Computed values

| crystal | case | method | remark | mean bond length ⟨r⟩ of the stretching bonds [angstrom] |
|---|---|---|---|---|
| hydroxylated α-cristobalite SiO₂(101) (single silanols, 4.9 OH/nm²) | band of the O-H stretch of OH bonded to Si (one mode per cell) at the reacting site after the step O-HfI3* + NH3 → O-HfI2(NH2)* + HI (earlier: HfI4 binds at O-H and loses I as HI), in-plane cell area of 1.6 nm² | DFT (PBEsol) | another conformer than in r2SCAN+rVV10; the product may have lower forms | 0.976 |